DFT results

aqueous conversion of [Co(NH3)(H2O)5]³⁺ (octahedral, singlet) to [Co(NH3)(H2O)5]³⁺ (octahedral, quintet)
functional: LC-ωPBE-D3(BJ)/SMD//B3LYP-D4 with no outer waters
remark: not checked against measurements
ΔG° at 25 °C: 61.4 kJ/mol

the aqueous conversion of [Fe(C4H5NO4)(H2O)3]⁺ (octahedral, sextet, ligand bound by 1 amine N and 2 carboxyl O) to [Fe(C4H6NO4)(OH)(H2O)2]⁺ (octahedral, sextet, ligand bound by 1 amine N and 2 carboxyl O, protonated at carboxyl O), balanced by liquid water; ligand, in any protonation state: iminodiacetate
functional: r2SCAN-D4/SMD//B3LYP-D4 with no outer waters
remark: not checked against measurements
ΔG° at 25 °C: 19.0 kJ/mol

aqueous conversion of [Ru(C2H7NO)(H2O)4]³⁺ (octahedral, doublet, ligand bound by 1 alcohol OH and 1 amine N, protonated at coordinated alcohol O) to [Ru(C2H7NO)(H2O)5]³⁺ (octahedral, doublet, ligand bound by 1 amine N, protonated at alcohol O), balanced by liquid water; ligand, in any protonation state: ethanolamine
functional: ωB97M-V/SMD//B3LYP-D4 with 12 explicit outer waters and a learned potential's vibrations
remark: not checked against measurements; unsure by about 10 kJ/mol
ΔG° at 25 °C: 26.0 kJ/mol

the aqueous conversion of [Zn(C2H4O7P2)(H2O)3]²⁻ (distorted trigonal bipyramidal, singlet, ligand bound by 2 phosphoryl O, protonated at alcohol O) to [Zn(C2H5O7P2)(OH)(H2O)2]²⁻ (tetrahedral, singlet, ligand bound by 1 phosphoryl O, protonated at alcohol O and phosphoryl O), balanced by liquid water; ligand, in any protonation state: 1-hydroxyethane-1,1-diphosphonate
functional: LC-ωPBE-D3(BJ)/SMD//B3LYP-D4 with no outer waters
remark: not checked against measurements
ΔG° at 25 °C: 6.4 kJ/mol

the aqueous conversion of [Co(C4H4NO2)(H2O)5]⁺ (octahedral, quartet, ligand bound by 1 amide N) to [Co(C4H4NO2)(H2O)4]⁺ (trigonal bipyramidal, quartet, ligand bound by 1 amide N), balanced by liquid water; ligand, in any protonation state: succinimidate
functional: PBE0-D3(BJ)/SMD//B3LYP-D4 with no outer waters
remark: not checked against measurements
ΔG° at 25 °C: 15.1 kJ/mol

aqueous conversion of [Cd(C5H7O2)(H2O)5]⁺ (pentagonal bipyramidal, singlet, ligand bound by 2 carbonyl O) to [Cd(C5H7O2)(H2O)3]⁺ (trigonal bipyramidal, singlet, ligand bound by 2 carbonyl O), balanced by liquid water; ligand, in any protonation state: acetylacetonate
functional: PBE0-D3(BJ)/SMD//B3LYP-D4 with no outer waters
remark: not checked against measurements
ΔG° at 25 °C: -17.2 kJ/mol

aqueous conversion of [Ca(NH3)(OH)(H2O)5]⁺ (capped trigonal prismatic, singlet) to [Ca(NH3)(OH)(H2O)4]⁺ (octahedral, singlet), H₂O(l) used to balance the equation
functional: ωB97M-V/SMD//B3LYP-D4 with 12 explicit outer waters and a learned potential's vibrations
remark: not checked against measurements; unsure by about 10 kJ/mol
ΔG° at 25 °C: 2.0 kJ/mol

aqueous conversion of [Co(C2H6O7P2)(H2O)4] (octahedral, quartet, ligand bound by 2 phosphoryl O, protonated at alcohol O and phosphoryl O ×2) to [Co(C2H6O7P2)(H2O)3] (octahedral, quartet, ligand bound by 1 alcohol OH and 2 phosphoryl O, protonated at coordinated alcohol O and phosphoryl O ×2), balanced by liquid water; ligand, in any protonation state: 1-hydroxyethane-1,1-diphosphonate
functional: r2SCAN-D4/SMD//B3LYP-D4 with no outer waters
remark: not checked against measurements
ΔG° at 25 °C: 7.3 kJ/mol

aqueous conversion of [Co(C2H7NO)(OH)(H2O)3]⁺ (octahedral, quartet, ligand bound by 1 alcohol OH and 1 amine N, protonated at coordinated alcohol O) to [Co(C2H7NO)(OH)(H2O)4]⁺ (octahedral, quartet, ligand bound by 1 amine N, protonated at alcohol O), balanced by liquid water; ligand, in any protonation state: ethanolamine
functional: r2SCAN-D4/SMD//B3LYP-D4 with no outer waters
remark: not checked against measurements
ΔG° at 25 °C: 3.5 kJ/mol

aqueous conversion of [Ni(C4H3O6)(H2O)3]⁻ (octahedral, triplet, ligand bound by 1 alcohol O and 2 carboxyl O, protonated at alcohol O) to [Ni(C4H3O6)(H2O)3]⁻ (octahedral, triplet, ligand bound by 1 alcohol O, 1 alcohol OH and 1 carboxyl O, protonated at coordinated alcohol O), ligand, in any protonation state: L-tartrate
functional: LC-ωPBE-D3(BJ)/SMD//B3LYP-D4 with no outer waters
remark: not checked against measurements
ΔG° at 25 °C: 3.6 kJ/mol

aqueous conversion of [Ni(C4H13N3)(H2O)3]²⁺ (octahedral, triplet, ligand bound by 3 amine N) to [Ni(C4H13N3)(H2O)]²⁺ (square planar, singlet, ligand bound by 3 amine N), balanced by liquid water; ligand, in any protonation state: diethylenetriamine
functional: r2SCAN-D4/SMD//B3LYP-D4 with no outer waters
remark: not checked against measurements
ΔG° at 25 °C: 41.5 kJ/mol

aqueous conversion of [Cu(OH)3(H2O)]⁻ (square planar, doublet) to [Cu(OH)3]⁻ (T-shaped, doublet), H₂O(l) used to balance the equation
functional: LC-ωPBE-D3(BJ)/SMD//B3LYP-D4 with no outer waters
remark: not checked against measurements
ΔG° at 25 °C: -4.7 kJ/mol

aqueous conversion of [ZnCl(OH)(H2O)2] (tetrahedral, singlet) to [ZnCl(OH)(H2O)4] (octahedral, singlet), H₂O(l) used to balance the equation
functional: ωB97M-V/SMD//B3LYP-D4 with 12 explicit outer waters and a learned potential's vibrations
remark: not checked against measurements; unsure by about 10 kJ/mol
ΔG° at 25 °C: 6.0 kJ/mol

aqueous conversion of [VO2(C6H5O2)(OH)]⁻ (tetrahedral, singlet, ligand bound by 1 phenolic O, protonated at phenolic O) to [VO(C6H4O2)(OH)2]⁻ (square pyramidal, singlet, ligand bound by 2 phenolic O), balanced by liquid water; ligand, in any protonation state: catecholate
functional: ωB97M-V/SMD//B3LYP-D4 with 12 explicit outer waters and a learned potential's vibrations
remark: not checked against measurements; unsure by about 10 kJ/mol
ΔG° at 25 °C: 17.0 kJ/mol

aqueous conversion of [TaO(C2H4NO2)2(OH)(H2O)] (distorted pentagonal bipyramidal, singlet, ligand bound by 2 amine N and 2 carboxyl O) to [TaO(C2H4NO2)2(OH)] (octahedral, singlet, ligand bound by 2 amine N and 2 carboxyl O), balanced by liquid water; ligand, in any protonation state: glycinate
functional: ωB97M-V/SMD//B3LYP-D4 with no outer waters
remark: not checked against measurements
ΔG° at 25 °C: 13.4 kJ/mol

aqueous conversion of [Mg(C6H5O7)(H2O)3]⁻ (octahedral, singlet, ligand bound by 1 alcohol OH and 2 carboxyl O, protonated at coordinated alcohol O) to [Mg(C6H5O7)(H2O)2]⁻ (square pyramidal, singlet, ligand bound by 1 alcohol OH and 2 carboxyl O, protonated at coordinated alcohol O), balanced by liquid water; ligand, in any protonation state: citrate
functional: ωB97M-V/SMD//B3LYP-D4 with no outer waters
remark: not checked against measurements
ΔG° at 25 °C: 17.5 kJ/mol

the aqueous conversion of [Cu(HO2)(H2O)4]⁺ (square pyramidal, doublet, ligand bound by 1 O, protonated at O) to [Cu(HO2)(H2O)5]⁺ (octahedral, doublet, ligand bound by 1 O, protonated at O), balanced by liquid water; ligand, in any protonation state: peroxide
functional: ωB97M-V/SMD//B3LYP-D4 with 12 explicit outer waters and a learned potential's vibrations
remark: not checked against measurements; unsure by about 10 kJ/mol
ΔG° at 25 °C: 7.0 kJ/mol

aqueous conversion of [Cd(NO3)(H2O)5]⁺ (distorted pentagonal bipyramidal, singlet, ligand bound by 2 O) to [Cd(NO3)(H2O)4]⁺ (octahedral, singlet, ligand bound by 2 O), balanced by liquid water; ligand, in any protonation state: nitrate
functional: LC-ωPBE-D3(BJ)/SMD//B3LYP-D4 with no outer waters
remark: not checked against measurements
ΔG° at 25 °C: 3.4 kJ/mol

aqueous conversion of [Ni(C6H15NO3)(H2O)2]²⁺ (octahedral, triplet, ligand bound by 3 alcohol OH and 1 amine N, protonated at coordinated alcohol O ×3) to [Ni(C6H15NO3)(H2O)4]²⁺ (octahedral, triplet, ligand bound by 1 alcohol OH and 1 amine N, protonated at alcohol O ×2 and coordinated alcohol O), balanced by liquid water; ligand, in any protonation state: triethanolamine
functional: ωB97M-V/SMD//B3LYP-D4 with 12 explicit outer waters and a learned potential's vibrations
remark: not checked against measurements; unsure by about 10 kJ/mol
ΔG° at 25 °C: 43.0 kJ/mol

the aqueous conversion of [Ni(C2HO4)(H2O)5]⁺ (octahedral, triplet, ligand bound by 1 carboxyl O, protonated at carboxyl O) to [Ni(C2HO4)(H2O)4]⁺ (octahedral, triplet, ligand bound by 2 carboxyl O, protonated at carboxyl O), balanced by liquid water; ligand, in any protonation state: oxalate
functional: LC-ωPBE-D3(BJ)/SMD//B3LYP-D4 with no outer waters
remark: not checked against measurements
ΔG° at 25 °C: -5.3 kJ/mol

aqueous conversion of [Cd(C4H4O6)(H2O)5] (capped trigonal prismatic, singlet, ligand bound by 1 alcohol OH and 1 carboxyl O, protonated at alcohol O and coordinated alcohol O) to [Cd(C4H4O6)(H2O)4] (capped octahedral, singlet, ligand bound by 2 alcohol OH and 1 carboxyl O, protonated at coordinated alcohol O ×2), balanced by liquid water; ligand, in any protonation state: L-tartrate
functional: LC-ωPBE-D3(BJ)/SMD//B3LYP-D4 with no outer waters
remark: not checked against measurements
ΔG° at 25 °C: -9.5 kJ/mol

the aqueous conversion of [FeF3(H2O)2]⁻ (trigonal bipyramidal, quintet) to [FeF3(H2O)3]⁻ (octahedral, quintet), balanced by liquid water
functional: PBE0-D3(BJ)/SMD//B3LYP-D4 with no outer waters
remark: not checked against measurements
ΔG° at 25 °C: 21.7 kJ/mol

aqueous conversion of [CoF3(OH)(H2O)2]⁻ (octahedral, singlet) to [CoF3(OH)]⁻ (tetrahedral, quintet), H₂O(l) used to balance the equation
functional: PBE0-D3(BJ)/SMD//B3LYP-D4 with no outer waters
remark: not checked against measurements; a species may have a lower form
ΔG° at 25 °C: -74.1 kJ/mol

aqueous conversion of [Co(NO3)(OH)(H2O)4] (octahedral, quartet, ligand bound by 1 O) to [Co(NO3)(OH)(H2O)3] (octahedral, quartet, ligand bound by 2 O), balanced by liquid water; ligand, in any protonation state: nitrate
functional: ωB97M-V/SMD//B3LYP-D4 with 12 explicit outer waters and a learned potential's vibrations
remark: not checked against measurements; unsure by about 10 kJ/mol
ΔG° at 25 °C: 14.0 kJ/mol

the aqueous conversion of [Hf(H2PO2)(OH)3(H2O)2] (distorted octahedral, singlet, ligand bound by 1 O) to [Hf(H2PO2)(OH)3(H2O)] (trigonal bipyramidal, singlet, ligand bound by 1 O), balanced by liquid water; ligand, in any protonation state: hypophosphite
functional: r2SCAN-D4/SMD//B3LYP-D4 with no outer waters
remark: not checked against measurements
ΔG° at 25 °C: 21.2 kJ/mol

aqueous conversion of [Cu(C10H12N2O8)(H2O)]³⁻ (distorted trigonal bipyramidal, singlet, ligand bound by 2 amine N and 2 carboxyl O) to [Cu(C10H12N2O8)]³⁻ (trigonal bipyramidal, singlet, ligand bound by 2 amine N and 3 carboxyl O), balanced by liquid water; ligand, in any protonation state: ethylenediaminetetraacetate
functional: ωB97M-V/SMD//B3LYP-D4 with no outer waters
remark: not checked against measurements
ΔG° at 25 °C: -6.0 kJ/mol

aqueous conversion of [Ti(H3SiO4)(OH)3(H2O)2] (distorted octahedral, singlet, ligand bound by 1 O, protonated at O ×3) to [Ti(H3SiO4)(OH)3(H2O)] (trigonal bipyramidal, singlet, ligand bound by 1 O, protonated at O ×3), balanced by liquid water; ligand, in any protonation state: silicate
functional: ωB97M-V/SMD//B3LYP-D4 with no outer waters
remark: not checked against measurements
ΔG° at 25 °C: -7.0 kJ/mol

aqueous conversion of [Bi(C5H7O2)(H2O)6]²⁺ (square antiprismatic, singlet, ligand bound by 2 carbonyl O) to [Bi(C5H7O2)(H2O)5]²⁺ (pentagonal bipyramidal, singlet, ligand bound by 2 carbonyl O), balanced by liquid water; ligand, in any protonation state: acetylacetonate
functional: r2SCAN-D4/SMD//B3LYP-D4 with no outer waters
remark: not checked against measurements
ΔG° at 25 °C: -1.0 kJ/mol

aqueous conversion of [TiO(C7H3NO4)(H2O)3] (pentagonal bipyramidal, singlet, ligand bound by 2 carboxyl O and 1 ring N) to [Ti(C7H3NO4)(OH)2] (trigonal bipyramidal, singlet, ligand bound by 2 carboxyl O and 1 ring N), balanced by liquid water; ligand, in any protonation state: dipicolinate
functional: ωB97M-V/SMD//B3LYP-D4 with no outer waters
remark: not checked against measurements
ΔG° at 25 °C: 7.0 kJ/mol

the aqueous conversion of [Fe(C6H4O2)2(H2O)2]⁻ (distorted octahedral, sextet, ligand bound by 4 phenolic O) to [Fe(C6H4O2)(C6H5O2)(OH)(H2O)]⁻ (square pyramidal, sextet, ligand bound by 3 phenolic O, protonated at phenolic O), balanced by liquid water; ligand, in any protonation state: catecholate
functional: PBE0-D3(BJ)/SMD//B3LYP-D4 with no outer waters
remark: not checked against measurements
ΔG° at 25 °C: 12.4 kJ/mol

the aqueous conversion of [Ge(HPO4)(OH)3]⁻ (tetrahedral, singlet, ligand bound by 1 phosphoryl O, protonated at phosphoryl O) to [Ge(H2PO4)(OH)4(H2O)]⁻ (octahedral, singlet, ligand bound by 1 phosphoryl O, protonated at phosphoryl O ×2), balanced by liquid water; ligand, in any protonation state: phosphate
functional: r2SCAN-D4/SMD//B3LYP-D4 with no outer waters
remark: not checked against measurements
ΔG° at 25 °C: 20.1 kJ/mol

aqueous conversion of [Fe(H2NSO3)(H2O)5]²⁺ (octahedral, sextet, ligand bound by 1 sulfuryl O) to [Fe(H3NSO3)(OH)(H2O)4]²⁺ (octahedral, sextet, ligand bound by 1 sulfuryl O, protonated at amide N), balanced by liquid water; ligand, in any protonation state: sulfamate
functional: ωB97M-V/SMD//B3LYP-D4 with no outer waters
remark: not checked against measurements
ΔG° at 25 °C: 10.9 kJ/mol